## orthorhombic LaFe2GeC (Cmcm)
r²SCAN results
E_f: -0.27 eV/atom

## hexagonal Zr6SnSi2 (P-62c)
r²SCAN results
E_f: -0.70 eV/atom

## triclinic HfWO5 (P-1)
r²SCAN results
E_f: -2.92 eV/atom

## orthorhombic Bi2ZrO5 (Fdd2)
r2SCAN+rVV10 results
E_f: -2.20 eV/atom